Calculated properties

Within B3LYP-D4/C-PCM with 12 explicit outer waters, [In(NH3)(OH)(H2O)4]²⁺(aq) (oct., spin mult. 1) is found to have a mean bond length from In to ammonia of 2.241 Å, a mean bond length from In to hydroxide of 2.120 Å, a mean bond length from In to water of 2.235 Å, a number of hydrogen bonds donated to the outer waters of 10 and a number of hydrogen bonds accepted from the outer waters of 4. Within B3LYP-D4/C-PCM with 12 explicit outer waters, [In(NH3)2(OH)(H2O)3]²⁺(aq) (oct., spin mult. 1) is found to have a mean bond length from In to ammonia of 2.250 Å, a mean bond length from In to hydroxide of 2.140 Å, a mean bond length from In to water of 2.246 Å, a number of hydrogen bonds donated to the outer waters of 9 and a number of hydrogen bonds accepted from the outer waters of 3. Within B3LYP-D4/C-PCM with 12 explicit outer waters, aqueous [In(NH3)4(H2O)2]³⁺ (octahedral, singlet) is found to have a mean bond length from In to ammonia of 2.248 Å, a mean bond length from In to water of 2.286 Å, a number of hydrogen bonds donated to the outer waters of 13 and a number of hydrogen bonds accepted from the outer waters of 1.